Computed values

We ran r2SCAN with a full core hole on an O atom (of a hydroxyl; neighbours In at 2.19 Å (which has 6 O), In at 2.20 Å (5 O), In at 2.29 Å (5 O); H at 0.997 Å; 1.0 Å from the defect) at interstitial H (charge +1; as a hydroxyl; nearest metals In at 2.5 Å, In at 2.7 Å, In at 2.7 Å, Zn at 2.7 Å and Ga at 2.7 Å) in a-InGaZnO4 obtained at a quenching rate of 3 K ps⁻¹ (broadening of 1 eV, energy axis shifted so the ZnO peak matches experiment) (remark: such values missed their lab check; a learned potential made the glass) and found that its oxygen K-edge XAS onset (0.25 Mb cross-section threshold) is 533.59 eV, its intensity-weighted mean energy of the O K-edge absorption (528–548 eV) is 539.29 eV, its location of the 1st of 2 maxima in the O K-edge absorption cross-section is 536.5 eV and its O K-edge absorption peak energy (2nd of 2 peaks) is 538.9 eV.